{"formula": "chlorine-passivated Si₀.₅Ge₀.₅(100)-2×1 surface (one Cl on each dimer atom)", "case": "Mo atom (in Cl2MoO2; bonded to 2 O and 2 Cl, and to Cl of the surface) of reacted MoO2Cl2 (turned into Cl3MoO2 (with Cl from the slab, on Si)), coverage 0.82 per nm²", "xc": "r2SCAN on r2SCAN+rVV10 geometries", "remark": "one random arrangement of the alloy; other products may be lower; less sure, as electrons probably drifted into a level that the hole pulls down", "q_Bader(Mo) with the core hole (hole charge included) [e]": 2.02, "gain in QTAIM electron population of the adsorbate due to the core hole (exaggerates the charge transfer)": 0.84}
{"formula": "pristine Co(0001)", "case": "Mo atom (bonded to 8 C, and to 4 Co of the surface) of intact adsorbed Mo(C6H6)2, coverage 1.19 per nm²", "xc": "r2SCAN on r2SCAN+rVV10 geometries", "remark": "partly dissociated, with a bond stretched by over 18%", "net Bader charge of the molybdenum atom in the ground state [e]": 0.98, "q_Bader(Mo) with the core hole (hole charge included) [e]": 0.57, "ground-state local spin moment of Mo [μB]": 0.32, "Mo atomic spin moment (core-hole state) [μB]": 0.31, "gain in QTAIM electron population of the adsorbate due to the core hole (exaggerates the charge transfer)": 1.15}
{"formula": "2H-MoS₂", "case": "Nb(Mo)–F(S) complex, 2H polytype, at the measured lattice, charge 0", "xc": "r2SCAN meta-GGA", "Bader charge on a single Mo atom at 4.1 Å from the defect centre [e]": 1.24, "average Bader charge of 2 S atoms 4.1 Å from the defect center [e]": -0.63, "Bader charge on a single S atom at 4.5 Å from the defect centre [e]": -0.61}
{"formula": "molybdenum interstitial in amorphous GeSe", "case": "charge +5, mean over cells' lowest sites", "xc": "r2SCAN meta-GGA", "remark": "a learned potential made the glass", "atoms-in-molecules (AIM) charge on Mo [e]": 1.08, "total spin moment M_tot [μB]": 1}
{"formula": "molybdenum interstitial in amorphous TiSi₂O₆", "case": "charge 0, mean over cells", "xc": "r2SCAN meta-GGA", "remark": "a learned potential made the glass; charge or spin leaves the guest in some cells; an electronic state is unsure", "Bader atomic charge of Mo at the migration starting point [e]": 1.53, "N↑ − N↓ in the initial state of migration [μB]": 0.0, "d_NN(Mo) in the initial state of migration [angstrom]": 2.00, "E_strain of the glass (initial state of migration) [eV]": 4.25}
{"formula": "Mo(110)/monoclinic HfO₂(010)/Mo(110) with an excess of 5.6 O atoms nm⁻²", "case": "Mo atom (bonded to 1 H at 1.81 Å and 10 Mo at 2.61 to 3.28 Å; bonded to the added H; in the electrode's outer plane) at interstitial H (1.6 Å into the monoclinic HfO2(010) from the electrode's outer plane) in a stack", "xc": "r2SCAN meta-GGA", "remark": "one small model of the interface", "ground-state net Bader charge on the molybdenum atom [e]": 0.23}
{"formula": "TaN", "sg": "P-62m", "case": "Mo migration by the vacancy mechanism, on Ta's site, paired with a vacancy of Ta", "xc": "r2SCAN meta-GGA", "molybdenum Bader net charge in the minimum-energy state [e]": 0.83, "μ(Mo) in the lowest-energy state [μB]": 0, "ground-state relaxation volume [Å3]": -5.2, "shortest Mo-N distance in the lowest-energy state [angstrom]": 2.00}
{"formula": "molybdenum interstitial in amorphous Al₂SiO₅", "case": "charge 0, mean over cells", "xc": "r2SCAN meta-GGA", "remark": "a learned potential made the glass; an electronic state is unsure", "Bader charge on the molybdenum (Mo) atom at the migration transition state [e]": 1.43, "net spin moment at the migration saddle point [μB]": 4, "distance from Mo to its nearest atom at the transition state of migration [angstrom]": 2.09, "deformation energy of the glass at the diffusion transition state [eV]": 8.58}